Calculated properties

With PBE+rVV10L, we obtain for hexagonal close-packed Mg (remark: doubtful) a mean Fermi velocity of 9.227 10⁵ m/s.
With DFT-LDA, we obtain for Au$_2$CuIn in P3m1 a mean Fermi velocity of 9.800 10⁵ m/s.
Calculations on AuPd$_2$In in P-3m1 with DFT (PBE) (remark: doubtful) yield a mean Fermi velocity of 6.397 10⁵ m/s.
Calculations on BaGe in Cmcm with r2SCAN meta-GGA (remark: doubtful) yield a mean Fermi velocity of 3.478 10⁵ m/s.